DFT results

## Ir$_{3}$Ni$_{2}$Cu (#156)
DFT-LDA results
density of states within about 0.2 eV of the Fermi level: 1.355 states/eV per atom

## PuPt$_{3}$ (#221)
r2SCAN-L results
remark: doubtful: the cell isn't fully relaxed
density of states within about 0.2 eV of the Fermi level: 2.054 states/eV per atom
mean Fermi velocity: 1.120 10⁵ m/s
spin polarisation near the Fermi level: 82.43 %
largest spin moment on one atom: 4.545 μB

## RePt$_{2}$SSe$_{5}$ (#156)
HSE06 hybrid DFT results
density of states within about 0.2 eV of the Fermi level: 0.124 states/eV per atom
spin polarisation near the Fermi level: -25.54 %
largest spin moment on one atom: 2.311 μB

## TiSnPtSe6 (P3m1), +2% uniaxial strain along [1-100], other dimensions held
vdW-DF3-opt1 results
density of states within about 0.2 eV of the Fermi level: 0.227 states/eV per atom

## Mo4IrRhCu2 (P4/mmm), -1.5% biaxial strain in the (001) plane
GAM results
density of states within about 0.2 eV of the Fermi level: 1.172 states/eV per atom
energy relative to the unstrained cell: 7.329 meV/atom
mean in-plane stress, positive in tension: -5.624 GPa

## LaO$_{2}$ (#225)
DFT-LDA results
density of states within about 0.2 eV of the Fermi level: 1.694 states/eV per atom
mean Fermi velocity: 1.838 10⁵ m/s

## Zr$_{6}$RuTeSe (#174)
HSE06 hybrid DFT results
density of states within about 0.2 eV of the Fermi level: 0.505 states/eV per atom

## PdPtFe$_{6}$ (#187)
HSE06 hybrid DFT results
density of states within about 0.2 eV of the Fermi level: 0.418 states/eV per atom
spin polarisation near the Fermi level: -58.88 %
largest spin moment on one atom: 3.297 μB